HfO2 (polar orthorhombic Pca2₁) doped with La on 6.25% of the cation sublattice and charge-balanced by vacancies on 1.56% of O sites, film orientation (001), biaxial strain -1%, one Hf30La2O63 SQS, switching path: uniform, via tetragonal
functional: r2SCAN+rVV10
remark: not checked against measurements; the tetragonal structure is distorted
polarisation switching barrier: 78.3 meV per formula unit
energy offset of the reversed-polarization state from the starting state, without dopant migration: 50.3 meV per formula unit
Psp (half the switching charge along c): 50.3 μC/cm2

aqueous [Hf(C2H4NO2)(OH)2(H2O)3]⁺, pentagonal bipyramidal, singlet, ligand bound by 1 amine N and 1 carboxyl O; ligand, in any protonation state: glycinate
functional: ωB97M-V/SMD//B3LYP-D4 with no outer waters
E(HOMO): -10.429 eV
E_LUMO (possibly a diffuse state): 0.473 eV
Gibbs energy of solvation in a continuum solvent: -422.2 kJ mol⁻¹
electric dipole moment with respect to the center of mass: 19.86 D